Computed values

| Crystal | Symmetry | Case | measured | Method | Remark | Surface energy [J/m2] |
|---|---|---|---|---|---|---|
| Sc$_{3}$Pb (100) | I4/mmm | slab thickness = 6.5 Å | - | DFT (PBEsol) | - | 1.25 |
| CuSnAs$_{2}$ (110) | I-42d | slab thickness = 8.2 Å | - | rev-vdW-DF2 | doubtful: it includes the strain energy of another functional's geometry | 0.73 |
| ThPdSn (110) | F-43m | slab thickness = 14.2 Å | - | DFT (PBEsol) | - | 1.49 |
| Hg$_{3}$STe$_{2}$ (11-20) | P3m1 | slab thickness = 4.5 Å | - | DFT (PBEsol) | - | 0.11 |
| chalcopyrite-type CuPN$_{2}$ (110) | - | slab thickness = 6.2 Å | - | DFT (r2SCAN) | - | 1.61 |
| ordered Ta$_{0.5}$Nb$_{0.5}$C (11-20) | P-6m2 | slab thickness = 3.7 Å | - | PET-OMAD-S (machine-learned potential) | doubtful | 2.22 |
| ZnSiS$_{3}$ (010) | Cc | slab thickness = 5.6 Å | - | DFT (PBE) | doubtful: it includes the strain energy of another functional's geometry | 0.40 |
| CsAuO (100) | Cmcm | slab thickness = 5.8 Å | - | DFT (PBE) | doubtful: it includes the strain energy of another functional's geometry | 0.19 |
| Ni2AsBi | P-6m2 | (11-20) surface, 7.6 Å film | - | PET-OMat-S (machine-learned potential) | - | 0.75 |
| TaMoCN (11-20) | P3m1 | slab thickness = 4.4 Å | - | PET-MAD-S 1.6 (machine-learned potential) | - | 2.77 |
| marcasite LiO$_{2}$ (001) | Pnnm | slab thickness = 3.9 Å | - | DFT (PBE) | - | 0.29 |
| Bi$_{3}$SbSeTe$_{5}$ (010) | Cm | slab thickness = 6.5 Å | - | DFT (PBE) | doubtful: the cell's symmetry or starting geometry may have kept it from a lower structure | 0.29 |
| HfO2 | Pca21 | (010) surface, 10.1 Å film | - | MACE-MPA-0 (machine-learned potential) | - | 1.63 |
| epsilon-FeSi (001) | - | slab thickness = 6.6 Å | - | DFT (PBEsol) | doubtful | 2.74 |
| Nowotny–Juza LiZnN (110) | - | slab thickness = 10.4 Å | - | PET-MAD-S 1.6 (machine-learned potential) | - | 1.14 |
| AuCu3-type ScIn$_{3}$ (111) | Pm-3m | slab thickness = 5.1 Å | - | revPBE | doubtful: it includes the strain energy of another functional's geometry | 0.56 |
| SrCaOsH$_{6}$ (110) | F-43m | slab thickness = 10.4 Å | - | PW91 | doubtful: it includes the strain energy of another functional's geometry | 0.73 |
| WMo | Cmmm | (100) surface, 9.4 Å film | - | DFT (PBE) | doubtful: it includes the strain energy of another functional's geometry | 3.60 |
| Na$_{2}$MnCl$_{4}$ (010) | Pbam | slab thickness = 18.1 Å | - | revPBE | doubtful: it includes the strain energy of another functional's geometry | 0.24 |
| Fe$_{3}$Ge$_{2}$ (11-20) | P-6m2 | slab thickness = 3.9 Å | - | DFT (r2SCAN) | doubtful: it includes the strain energy of another functional's geometry | 1.35 |
| In$_{3}$PAsSb (11-20) | P3m1 | slab thickness = 4.4 Å | - | SevenNet-l3i5 (machine-learned potential) | - | 0.33 |
| Sn2F3I | Cmcm | (110) surface, 8.1 Å film | - | PBEsol+D3 | - | 0.33 |
| IrRhAl2 | P4/mmm | (110) surface, 10.5 Å film | - | DFT (PBEsol) | - | 2.10 |
| C40 CrSi$_{2}$ (0001) | P6$_{2}$22 | slab thickness = 10.5 Å | - | optB86b-vdW | - | 2.22 |
| α-Ta (111) | - | slab thickness = 8.5 Å | Ta (Im-3m): mean surface energy 2.5 J/m² (solid-vapor, at the melting point) | DFT (PBEsol) | - | 2.98 |
| In2AlPSb2 | Cm | (010) surface, 4.4 Å film | - | DFT (LDA) | doubtful: it includes the strain energy of another functional's geometry | 0.54 |
| Ag (001) | - | slab thickness = 16.2 Å | Ag (Fm-3m): mean surface energy 1.14 J/m² (crystal-vapour) | DFT (PBEsol) | - | 1.10 |
| SnGe4SeTe4 | R3m | (11-20) surface, 6.3 Å film | - | DFT (LDA) | doubtful: it includes the strain energy of another functional's geometry | 0.55 |
| Fe2O3 | R-3c | (10-11) surface, 5.8 Å film | Fe2O3 (haematite, R-3c): mean surface energy 1.357 J/m² (surface free energy in vacuo) | DFT (PBEsol) | - | 1.68 |
| CoPtNi (11-20) | P3m1 | slab thickness = 6.6 Å | - | SevenNet-l3i5 (machine-learned potential) | - | 1.93 |
| Ti3Ag | Pm-3m | (111) surface, 4.7 Å film | - | SevenNet-l3i5 (machine-learned potential) | - | 1.06 |
| In$_{2}$AlP$_{3}$ (010) | Cc | slab thickness = 7.0 Å | - | DFT (r2SCAN) | - | 0.71 |